Calculated properties

compound  case  method  remark  result
amorphous InGaZnO4 with a low mass density of 4.75 g cm⁻³  O atom (bonded to 2 Ga and 1 Zn; 3.04 Å from the defect) at an O vacancy (charge 0; the missing O was bonded to 1 In, 1 Ga and 1 Zn; nearest metals Ga at 1.5 Å, In at 1.9 Å, Zn at 2.2 Å, Ga at 3.3 Å and Ga at 3.4 Å)  DFT (r2SCAN)  not checked against measurements; a learned potential made the glass; with the core hole its sign may differ  initial-state O 1s core-level shift (CLS) from the mean O binding energy in the defect-free film -0.58 eV; ΔE_B(O 1s, initial state) with respect to the same site in the defect-free cell -0.08 eV
amorphous In-Ga-Zn-O (In:Ga:Zn = 3:1:1)  O atom (neighbours Ga at 1.82 Å (which has 4 O), In at 2.07 Å (5 O), In at 2.09 Å (6 O)), pristine, quenched model 4  DFT (r2SCAN)  not checked against measurements; a learned potential made the glass  initial-state O 1s core-level shift (CLS) from the mean O binding energy in the defect-free film 0.04 eV